DFT results

At the PET-OMat-S (machine-learned potential) level, ordered Hf0.75Zr0.25N in Imm2, No. 44 shows a ΔE_f of -1.77 eV per atom.